DFT results

3C-SrIrO3, (001) slab, 11.0 Å film; PBEsol; surface energy: 1.09 J/m2
YTi6Sn4 [R-3m], (10-11) slab, 14.5 Å film; LDA (remark: doubtful: it includes the strain energy of another functional's geometry); surface energy: 1.76 J/m2
RuNi4Al5 [P4/mmm], (110) slab, 8.3 Å film; HSE06 (remark: doubtful: it includes the strain energy of another functional's geometry); surface energy: 1.89 J/m2
ScInN2 [P3m1], (11-20) surface, 8.9 Å film; r2SCAN; surface energy: 1.61 J/m2
Y2RuNi [Fm-3m], (110) surface, 9.5 Å film; vdW-DF3-opt2 (remark: doubtful: it includes the strain energy of another functional's geometry); surface energy: 1.54 J/m2
TaO [Pm-3m], (110) slab, 6.9 Å film; AM05 (remark: doubtful: it includes the strain energy of another functional's geometry); surface energy: 3.03 J/m2
Rh2CoAl [Fm-3m], (110) surface, 8.3 Å film; HSE06 (remark: doubtful: it includes the strain energy of another functional's geometry); surface energy: 2.01 J/m2
Pt5Ag4 [I4/mmm], (110) surface, 12.0 Å film; HISS (remark: doubtful: it includes the strain energy of another functional's geometry); surface energy: 1.33 J/m2
Sr2ZnPAs [Cmc2_1], (110) slab, 12.2 Å film; HISS (remark: doubtful: it includes the strain energy of another functional's geometry); surface energy: 0.94 J/m2
HfPd5In4 [P4/mmm], (101) slab, 9.7 Å film; HSE12s (remark: doubtful: it includes the strain energy of another functional's geometry); surface energy: 1.42 J/m2
Cd4ZnS4Te [I-4m2], (100) slab, 8.3 Å film; r²SCAN+SOC (remark: doubtful: it includes the strain energy of another functional's geometry); surface energy: 0.38 J/m2
Ga2Al2PSb3 [Cm], (010) slab, 4.2 Å film; HSE06; surface energy: 0.48 J/m2